Calculated properties

- gas-phase dissociative ionization e⁻ + Ta(O)Me2 → Ta(O)Me⁺ + CH3 + 2 e⁻: r2SCAN-D4//ωB97X-D3(BJ) (remark: not checked against measurements) thermochemical threshold at 0 K 10.54 eV